r²SCAN+rVV10 run on film of cubic MgAl₂O₄ (111) on rhombohedral MnTiO₃ (011̄2) finished: work of separation = 2.54 J/m², shortest distance across = 1.88 Å, interface dipole = -2.23 eV
r²SCAN+rVV10 run on film of cubic NaF (100) on orthorhombic Ag₂SiO₃ (001) finished: work of separation = 0.341 J/m², shortest distance across = 2.22 Å, interface dipole = -0.671 eV
r²SCAN+rVV10 run on film of A15 W (110) on A15 Nb₃Au (110), coincidence cell 3 finished: work of separation = 7.17 J/m², shortest distance across = 2.56 Å, contact potential = 0.516 eV
r²SCAN+rVV10 run on Pt (111) on TiO2-terminated SrTiO₃ (001) (remark: this method failed a lab check: a work of adhesion's change between two substrates) finished: work of separation = 1.27 J/m², work of adhesion (at most twice the metal's surface energy) = 1.27 J/m², contact angle = 113 degrees